First-principles data

According to HSE06 on r²SCAN geometries, an O atom (bonded to 1 Ga and 3 Zn at 1.87 to 2.15 Å) in amorphous InGaZnO4 (cooled at 270 K/ps) (defect-free, quenched sample 4) (remark: such values missed their lab check; a learned potential made the glass) has an oxygen-17 quadrupolar coupling C_Q of -2.97 MHz.
According to HSE06 (partly with r²SCAN force constants) + T-matrix and Boltzmann transport, substitutional H on the O site in alpha-Al2O3 (R-3c, No. 167) (q = -1, H relaxed into a vacancy–H_i-like complex, phonon–electron scattering omitted, n_def = 1 × 10^20 cm^-3) (remark: the same calculation in r2SCAN missed its lab check on dopants that give free carriers; the defect's scattering is probably a little low) has an average defect scattering rate of 2 THz phonons from the force-constant difference alone of 1.7 ns⁻¹, an average defect scattering rate of 3 THz phonons from the force-constant difference alone of 20 ns⁻¹, an average defect scattering rate of 4 THz phonons from the force-constant difference alone of 110 ns⁻¹, an average defect scattering rate of 6 THz phonons from the force-constant difference alone of 210 ns⁻¹, an average defect scattering rate of 8 THz phonons from the force-constant difference alone of 150 ns⁻¹ and an average defect scattering rate of 12 THz phonons from the force-constant difference alone of 150 ns⁻¹.
At the hybrid DFT (HSE06) level, Ti in an interstitial position in monoclinic HfO2 (P2_1/c, No. 14) (charge +1, spin 1/2, about Ci symmetry, nucleus: Ti with 6 O at 2.02 to 2.52 Å and 2 Hf at 2.51 Å, part of the defect and with the most spin) (remark: transition-metal guests' couplings missed their lab check; much of the isotropic part may be the PAW potential's error; the orbital term is left out, and may be large) shows an A_iso(⁴⁷Ti) of 5.03 MHz.
At the PBEsol on HSE06 geometries level, an As interstitial in AsGa (charge 0, spin 1/2, about Cs symmetry, nucleus: As with 4 Ga at 2.42 to 2.46 Å, 4.03 Å from the atom with the most spin, mean of 2 alike) shows a ⁷⁵As nuclear quadrupole coupling constant of -12.9 MHz and a N↑ − N↓ in the atom's Voronoi cell of 0.011 electrons.
According to DFT (r2SCAN), an O atom (bonded to 1 In and 3 Ga at 2.01 to 2.18 Å) in amorphous indium gallium zinc oxide with an atomic ratio of In:Ga:Zn = 2:3:1 (quenched structure 1, no defects) (remark: such values missed their lab check; a learned potential made the glass) has an oxygen-17 quadrupolar coupling C_Q of -2.59 MHz and an EFG tensor asymmetry of 0.81.
At the HSE06-D3(BJ)//r²SCAN+rVV10 level, the reaction Si* + F* + CH4(g) → Si(CH3)* + HF(g) at a top Si atom (originally bonded to 3 O and 1 F) on α-cristobalite SiO2(101) with 4.9 × 10¹⁴ F atoms per cm² (cell area 1.63 nm²) (remark: not checked against measurements) shows an energy of reaction for ligand uptake of 1.27 eV.
According to hybrid DFT (HSE06), a substitutional Mg dopant in Si (minimum-energy configuration at every charge state) has a change in charged-state formation energy at EF = VBM, q = -1, hydrostatic ΔV/V = -1.5% of 102 meV, a change in charged-state formation energy at EF = VBM, q = -1, hydrostatic ΔV/V = +1.5% of -103 meV, a ΔEf at -2% biaxial strain in the (001) plane, lowest-energy defect orientation, q = -1, EF = E_VBM of 6 meV, a ΔEf at +2% biaxial strain in the (001) plane, lowest-energy defect orientation, q = -1, EF = E_VBM of -389 meV, a strain-induced shift in formation energy for the lowest-energy defect orientation, uniaxial stress along [110], -1% strain, q = -1, EF = E_VBM of -72 meV and a strain-induced shift in formation energy for the lowest-energy defect orientation, uniaxial stress along [110], +1% strain, q = -1, EF = E_VBM of -106 meV.
At the RPBE level, O2 adsorbed on bare Ti(0001) (coverage 0.84 per nm², reacted: split into 2 × O (on Ti), 1 O-O bond opened) (remark: the same calculation in r2SCAN+rVV10 missed its lab check; the slab's magnetism is unchecked) shows an E_ads for reactive adsorption from the gas phase (negative if exothermic) of -11.01 eV.